Calculated properties

Ti2Ni9Ga [P4/mmm] by r2SCAN => gallium 4p occupation number per atom 2.6, normalized first moment of the occupied Ga 4p projected density of states about EF -4.34 eV
HoCo6Ge6 [P6/mmm] by r2SCAN => density of states at the Fermi level 0.23 per eV per atom
ordered Hf0.5Zr0.5Mo2 [F-43m] by r2SCAN => color coordinate L* 84, a* value -1, CIE 1976 b* coordinate 2, chroma in the CIE L*a*b* colour space 2
Pd8AgSn2 [Immm] by r2SCAN => 450 nm reflectance 56 %, 550 nm reflectance 60 %, 633 nm reflectance 63 %, 650 nm reflectance 63 %
Ba2Ag4Ga3Sn [P-4m2] by r2SCAN => distance between the nearest silver and gallium atoms 2.66 Å, distance between the nearest silver and tin atoms 2.82 Å, distance between the nearest barium and silver atoms 3.56 Å
Sr3Al2VO9 [P-3m1] by r2SCAN => largest magnetic moment from the spin density integrated over an atomic sphere 0.20 Bohr magnetons
Ba3In2Si3 [Cmcm] by r2SCAN (remark: metallic, and in good metals electrons carry most of the heat) => B/G 1.55, vl 3.56 km/s, shear sound velocity 2.10 km/s, mean sound velocity vm 2.32 km/s, ΘD 222 K, amorphous limit of the lattice thermal conductivity 0.44 W/mK
Y6PN2S3 [C2/m] by r2SCAN => T_vis of a 10 nm film 80 %, bandwidth of hyperbolic dispersion 0.00 eV, ⟨ε2^inter⟩ (800–2500 nm) 14
RbLa2C6O6N6Cl [P63/m] by r2SCAN => electric field gradient (EFG) Vzz at chlorine nuclei 5.44 ×10²¹ V/m², η of the EFG at Cl 0.00, size of the Cl NMR quadrupolar coupling CQ 10.7 MHz, highest nuclear quadrupole resonance frequency of chlorine 5.37 MHz
Bi2OSe2 [P4/nmm] by r²SCAN+rVV10 => bismuth 6s occupation number per atom 1.9, occupied Bi 6s band center relative to the valence band maximum -9.87 eV, bismuth 6p occupation number per atom 1.8, occupied Bi 6p band center relative to the valence band maximum -3.61 eV, oxygen 2p occupation number per atom 4.9, occupied O 2p band center relative to the valence band maximum -3.48 eV
Y3Al3Si2 [Cmcm] by r2SCAN => stiffness coefficient c11 149 GPa, stiffness coefficient c12 63.1 GPa, stiffness coefficient c13 64.1 GPa, stiffness coefficient c22 145 GPa, stiffness coefficient c23 16.1 GPa, stiffness coefficient c33 145 GPa
TiTa3Mn4 [P4/mmm] by r2SCAN => resistivity × MFP, worst axis 13.5 ×10⁻¹⁶ Ω m², current spin polarization -7 %
Pt3Zn7 [C2/m] by r2SCAN => K0 151 GPa
CaIn5S8 [F-43m] by r²SCAN+rVV10 => interband ε2 at 0.5 eV 1.7, interband ε2 at 0.75 eV 4.2, interband ε2 at 1 eV 0.63, interband ε2 at 1.25 eV 0.09, interband ε2 at 1.5 eV 0.13, interband ε2 at 2 eV 0.02
SrCuMgF6 [P-31c] by r²SCAN shifted to the HSE06 gap => n(0) 1.41, clamped-ion dielectric permittivity ε(∞) 1.98, n at 589 nm 1.41, long-wavelength birefringence 0.022, birefringence Δn at 589 nm 0.023, Abbe number Vd 99
Ba6Ag2N [P21/c] by r2SCAN => ⟨V_Bader⟩(Ba) 38.8 Å³, ⟨V_Bader⟩(Ag) 53.9 Å³, ⟨V_Bader⟩(N) 20.3 Å³